We ran HSE06 on r2SCAN+rVV10 geometries on t-phase Hf0.5Zr0.5O2 (space group P42/nmc) with 3.12 cation% In and 3.12 cation% Ta (fully relaxed, single Hf15Zr15InTaO64 SQS) (remark: not checked against measurements) and found that its highest filled level relative to the polar Pca21 phase's (aligned at the anions) is -0.15 eV and its lowest empty level relative to the polar Pca21 phase's (aligned at the anions) is 0.11 eV.
We ran HSE06 on r2SCAN+rVV10 geometries on titanium-doped o-Hf0.5Zr0.5O2 (Pbcn), dopant content 18.8% of cation sites (fully relaxed, single Hf13Zr13Ti6O64 SQS) (remark: not checked against measurements) and found that its highest filled level relative to the polar Pca21 phase's (aligned at the anions) is -0.34 eV and its lowest empty level relative to the polar Pca21 phase's (aligned at the anions) is 0.25 eV.
When P42/nmc tetragonal ZrO2, Zn on 6.25% of cation sites, compensating O vacancies on 3.12% of O sites (fully relaxed, single Zr30Zn2O62 SQS) is calculated with HSE06 on r2SCAN+rVV10 geometries (remark: not checked against measurements), the highest filled level relative to the polar Pca21 phase's (aligned at the anions) is -0.19 eV and the lowest empty level relative to the polar Pca21 phase's (aligned at the anions) is 0.22 eV.
We ran HSE06 on r2SCAN+rVV10 geometries on Sb-doped m-ZrO2 (P21/c), 12.5 cat% Sb, with 3.12% compensating O vacancies (fully relaxed, single Zr28Sb4O62 SQS) (remark: not checked against measurements) and found that its highest filled level relative to the polar Pca21 phase's (aligned at the anions) is 0.14 eV and its lowest empty level relative to the polar Pca21 phase's (aligned at the anions) is -0.25 eV.
When La/Nb-codoped Hf0.5Zr0.5O2 in the antipolar Pbca phase, 12.5 cation% La and 12.5 cation% Nb (fully relaxed, single Hf12Zr12La4Nb4O64 SQS) is calculated with HSE06 on r2SCAN+rVV10 geometries (remark: not checked against measurements), the highest filled level relative to the polar Pca21 phase's (aligned at the anions) is 0.13 eV and the lowest empty level relative to the polar Pca21 phase's (aligned at the anions) is -0.23 eV.
We ran HSE06 on r2SCAN+rVV10 geometries on P42/nmc tetragonal Hf0.5Zr0.5O2, Pb on 9.38% of cation sites, compensating O vacancies on 4.69% of O sites (fully relaxed, single Zr15Hf14Pb3O61 SQS) (remark: not checked against measurements; the tetragonal cell is distorted, and is tetragonal only on average) and found that its highest filled level relative to the polar Pca21 phase's (aligned at the anions) is 0.27 eV and its lowest empty level relative to the polar Pca21 phase's (aligned at the anions) is 0.57 eV.
We ran HSE06 on r2SCAN+rVV10 geometries on Hf0.5Zr0.5O2, tetragonal, S.G. P42/nmc, 3.12% of cation sites occupied by Si (fully relaxed, single Zr16Hf15SiO64 SQS) (remark: not checked against measurements) and found that its highest filled level relative to the polar Pca21 phase's (aligned at the anions) is -0.14 eV and its lowest empty level relative to the polar Pca21 phase's (aligned at the anions) is 0.18 eV.
We ran HSE06 on r2SCAN+rVV10 geometries on Gd/Ta-codoped Hf0.5Zr0.5O2 in the antipolar Pbca phase, 6.25 cation% Gd and 6.25 cation% Ta (fully relaxed, single Hf14Zr14Gd2Ta2O64 SQS) (remark: not checked against measurements; 4f levels left out) and found that its highest filled level relative to the polar Pca21 phase's (aligned at the anions) is -0.11 eV and its lowest empty level relative to the polar Pca21 phase's (aligned at the anions) is -0.12 eV.
We ran HSE06 on r2SCAN+rVV10 geometries on tetragonal (P42/nmc) Hf0.5Zr0.5O2 co-doped with Al on 6.25% and Y on 6.25% of the cation sites, with compensating vacancies on 3.12% of the O sites (fully relaxed, single Hf14Zr14Al2Y2O62 SQS) (remark: not checked against measurements; the tetragonal cell is distorted, and is tetragonal only on average) and found that its highest filled level relative to the polar Pca21 phase's (aligned at the anions) is 0.03 eV and its lowest empty level relative to the polar Pca21 phase's (aligned at the anions) is 0.54 eV.
We ran HSE06 on r2SCAN+rVV10 geometries on Ca-doped m-Hf0.5Zr0.5O2 (P21/c), 6.25 cat% Ca, with 3.12% compensating O vacancies (fully relaxed, single Hf15Zr15Ca2O62 SQS) (remark: not checked against measurements) and found that its highest filled level relative to the polar Pca21 phase's (aligned at the anions) is 0.00 eV and its lowest empty level relative to the polar Pca21 phase's (aligned at the anions) is 0.21 eV.
When Al,Ti-codoped m-HfO2 (P21/c), 12.5% Al and 6.25% Ti per cation site, compensating V_O on 3.12% of O sites (fully relaxed, single Hf26Al4Ti2O62 SQS) is calculated with HSE06 on r2SCAN+rVV10 geometries (remark: not checked against measurements; the polar phase is strongly distorted), the highest filled level relative to the polar Pca21 phase's (aligned at the anions) is -0.05 eV and the lowest empty level relative to the polar Pca21 phase's (aligned at the anions) is 0.06 eV.
When tetragonal HfO2 in P42/nmc with Ta at 12.5% of the cation sites and cation vacancies at 3.12% of the cation sites for charge neutrality (fully relaxed, single Hf27Ta4O64 SQS) is calculated with HSE06 on r2SCAN+rVV10 geometries (remark: not checked against measurements; the tetragonal cell is distorted, and is tetragonal only on average), the highest filled level relative to the polar Pca21 phase's (aligned at the anions) is -0.15 eV and the lowest empty level relative to the polar Pca21 phase's (aligned at the anions) is 0.03 eV.
When tetragonal (P42/nmc) HfO2 with Pb on 9.38% of the cation sites and compensating vacancies on 4.69% of the O sites (stress-free, one quasi-random Hf29Pb3O61 cell) is calculated with HSE06 on r2SCAN+rVV10 geometries (remark: not checked against measurements; the tetragonal cell is distorted, and is tetragonal only on average), the highest filled level relative to the polar Pca21 phase's (aligned at the anions) is 0.26 eV and the lowest empty level relative to the polar Pca21 phase's (aligned at the anions) is 0.52 eV.
We ran HSE06 on r2SCAN+rVV10 geometries on antipolar orthorhombic (Pbca) ZrO2 with Y on 6.25% of the cation sites, Gd on 6.25% of the cation sites and compensating vacancies on 3.12% of the O sites (stress-free, one quasi-random Zr28Y2Gd2O62 cell) (remark: not checked against measurements; a more distorted form of the stress-free polar phase is lower; 4f levels left out) and found that its highest filled level relative to the polar Pca21 phase's (aligned at the anions) is -0.04 eV and its lowest empty level relative to the polar Pca21 phase's (aligned at the anions) is 0.22 eV.
When monoclinic (P21/c) Hf0.5Zr0.5O2 with In on 18.8% of the cation sites and compensating vacancies on 4.69% of the O sites (stress-free, one quasi-random Hf13Zr13In6O61 cell) is calculated with HSE06 on r2SCAN+rVV10 geometries (remark: not checked against measurements; the polar phase is strongly distorted; a more distorted form of the stress-free polar phase is lower), the highest filled level relative to the polar Pca21 phase's (aligned at the anions) is -0.10 eV and the lowest empty level relative to the polar Pca21 phase's (aligned at the anions) is 0.21 eV.
When antipolar orthorhombic (Pbca) Hf0.5Zr0.5O2 with Gd on 3.12% of the cation sites, Ga on 3.12% of the cation sites and compensating vacancies on 1.56% of the O sites (stress-free, one quasi-random Hf15Zr15GdGaO63 cell) is calculated with HSE06 on r2SCAN+rVV10 geometries (remark: not checked against measurements; 4f levels left out), the highest filled level relative to the polar Pca21 phase's (aligned at the anions) is -0.16 eV and the lowest empty level relative to the polar Pca21 phase's (aligned at the anions) is 0.07 eV.
We ran HSE06 on r2SCAN+rVV10 geometries on vacancy-compensated antipolar Pbca-ZrO2 (6.25 cation% Al, 3.12 cation% Ce, 1.56% of O sites vacant) (fully relaxed, single Zr29Al2CeO63 SQS) (remark: not checked against measurements) and found that its highest filled level relative to the polar Pca21 phase's (aligned at the anions) is -0.03 eV and its lowest empty level relative to the polar Pca21 phase's (aligned at the anions) is 0.29 eV.
When Ga-Ta co-doped m-ZrO2 (P21/c), 12.5 cat% Ga and 12.5 cat% Ta (fully relaxed, single Zr24Ga4Ta4O64 SQS) is calculated with HSE06 on r2SCAN+rVV10 geometries (remark: not checked against measurements), the highest filled level relative to the polar Pca21 phase's (aligned at the anions) is -0.01 eV and the lowest empty level relative to the polar Pca21 phase's (aligned at the anions) is -0.30 eV.
We ran HSE06 on r2SCAN+rVV10 geometries on vacancy-compensated antipolar Pbca-ZrO2 (3.12 cation% Ga, 3.12 cation% Sc, 1.56% of O sites vacant) (fully relaxed, single Zr30GaScO63 SQS) (remark: not checked against measurements) and found that its highest filled level relative to the polar Pca21 phase's (aligned at the anions) is -0.12 eV and its lowest empty level relative to the polar Pca21 phase's (aligned at the anions) is 0.05 eV.
When Pb-doped m-ZrO2 (P21/c), 9.38 cat% Pb, with 4.69% compensating O vacancies (fully relaxed, single Zr29Pb3O61 SQS) is calculated with HSE06 on r2SCAN+rVV10 geometries (remark: not checked against measurements), the highest filled level relative to the polar Pca21 phase's (aligned at the anions) is 0.11 eV and the lowest empty level relative to the polar Pca21 phase's (aligned at the anions) is 0.05 eV.
When t-phase HfO2 (space group P42/nmc) with 12.5 cation% La and 6.25 cation% W (fully relaxed, single Hf26La4W2O64 SQS) is calculated with HSE06 on r2SCAN+rVV10 geometries (remark: not checked against measurements; the tetragonal cell is distorted, and is tetragonal only on average), the highest filled level relative to the polar Pca21 phase's (aligned at the anions) is -0.04 eV and the lowest empty level relative to the polar Pca21 phase's (aligned at the anions) is 0.58 eV.
When P42/nmc tetragonal ZrO2, Be on 3.12% of cation sites, compensating O vacancies on 1.56% of O sites (fully relaxed, single Zr31BeO63 SQS) is calculated with HSE06 on r2SCAN+rVV10 geometries (remark: not checked against measurements), the highest filled level relative to the polar Pca21 phase's (aligned at the anions) is -0.09 eV and the lowest empty level relative to the polar Pca21 phase's (aligned at the anions) is 0.40 eV.
We ran HSE06 on r2SCAN+rVV10 geometries on cation-anion co-doped Hf0.5Zr0.5O2 (Nb on 12.5% of metal sites, N on 6.25% of anion sites) in the antipolar orthorhombic Pbca phase (fully relaxed, single Hf14Zr14Nb4O60N4 SQS) (remark: not checked against measurements) and found that its highest filled level relative to the polar Pca21 phase's (aligned at the anions) is 0.12 eV and its lowest empty level relative to the polar Pca21 phase's (aligned at the anions) is -0.08 eV.
We ran HSE06 on r2SCAN+rVV10 geometries on tetragonal HfO2 (P42/nmc) with Ce on 6.25% of cation sites in a layer-by-layer filling of adjacent cation planes normal to the polar phase's c axis (unstrained Hf30Ce2O64 supercell) (remark: not checked against measurements) and found that its highest filled level relative to the polar Pca21 phase's (aligned at the anions) is -0.19 eV and its lowest empty level relative to the polar Pca21 phase's (aligned at the anions) is -0.04 eV.